Crystal & Space group & Theory & Result \\
\hline
beta-lead dioxide & P4$_{2}$/mnm, No. 136 & r2SCAN & EFG V$_{zz}$ (Pb) 12.6 ×10²¹ V/m²; quadrupole asymmetry parameter for lead 0.68; EFG V$_{zz}$ (O) -12.8 ×10²¹ V/m²; quadrupole asymmetry parameter for oxygen 0.18; magnitude of e²qQ/h at the O site 7.91 MHz; O NQR frequency ν$_{NQR}$ (highest line) 2.36 MHz \\
KGeVTe$_{3}$ & P2$_{1}$/m, No. 11 & r2SCAN+rVV10 & EFG V$_{zz}$ (K) -1.08 ×10²¹ V/m²; quadrupole asymmetry parameter for potassium 0.16; magnitude of e²qQ/h at the K site 1.57 MHz; K NQR frequency ν$_{NQR}$ (highest line) 0.791 MHz; EFG V$_{zz}$ (Ge) -7.28 ×10²¹ V/m²; quadrupole asymmetry parameter for germanium 0.14 \\